DFT results

formula	case	functional	remark	result
clean Nb(110) single-crystal surface	ordered monolayer of the amine C8H19N (R-NH2 → RNH2*, R = octyl), 3.72 molecules per nm², 2 per cell	optB88-vdW on rev-vdW-DF2 geometries	this kind of calculation missed its lab check; such changes were mostly too negative; noisy by about 0.05 eV	ΔΦ -2.34 eV
Si(111), with one OH on each top Si atom	ordered monolayer of the aminosilane C22H49NSi (O-H* + R-SiMe2(NMe2) → O-SiMe2R* + HNMe2, R = octadecyl), 2.23 molecules per nm², 2 per cell	rev-vdW-DF2	this kind of calculation missed its lab check; such changes were mostly too negative	work function change upon coating (vacuum level shift, no band bending) -0.31 eV